First-principles data

Crystal & Symmetry & Case & Functional & Result \\
\hline
Ga7P3As4 & R3m & - & DFT-r2SCAN & volume 21.7 Å³ per atom \\
Ga₄PAsSb₂ & Amm2 & - & SevenNet-0 (machine-learned potential) & formation energy -0.22 eV per atom \\
Ta₃NbFe₄Co₄Ga₄ & P4̄3m & at a pressure of 2 GPa & DFT-r2SCAN & density of states within about 0.4 eV of the Fermi level 0.481 states/eV per atom; spin polarisation near the Fermi level 70.93 %; largest spin moment on one atom 0.713 μB \\
Ge₂H₄O₂SSe & Pc & at a pressure of 1 GPa & r2SCAN+D3(BJ)-ATM & calculated smallest direct gap 3.011 eV \\